ωB97M-V/SMD//B3LYP-D4 run on third transition state in the aqueous cleavage of the Ga-O bond of Ga(OH)2(H2O)-OGa(OH)2(H2O) (a cluster model of Ga2O3) by two HF, 3 further explicit waters, etchant at 1 mol/L, its parts already together, a path on which the metal first binds the new group; at this point: Ga-O breaks finished: Ga(central)–O(leaving) Wiberg index = 0.06